{"compound": "amorphous InGaZnO4 with a low mass density of 5.53 g cm⁻³", "system": "O atom (bonded to 1 Ga and 3 Zn; 3.15 Å from the defect) at an O vacancy (charge 0; the missing O was bonded to 1 In, 1 Ga and 1 Zn; nearest metals Zn at 2.2 Å, In at 2.2 Å, Ga at 2.6 Å, Zn at 3.2 Å and Zn at 3.3 Å)", "method": "LAK on r²SCAN geometries", "remark": "such values missed their lab check; a learned potential made the glass; it may ionize in a larger cell", "¹⁷O quadrupole coupling C_Q (eQV_zz/h) [MHz]": -2.48}